According to DFT (r2SCAN), Ce6Ni6P17 (space group I-43m, cubic) has a NN Ni–P separation of 2.19 Å, a P–P nearest-neighbor distance of 2.22 Å and a NN Ce–P separation of 2.93 Å.
At the DFT (r2SCAN) level, Fe6CoRh (space group Cmmm, orthorhombic) shows a reflectivity for light of wavelength 450 nm of 53 %, a reflectivity for light of wavelength 550 nm of 55 %, a reflectivity for light of wavelength 633 nm of 55 % and a reflectivity for light of wavelength 650 nm of 55 %.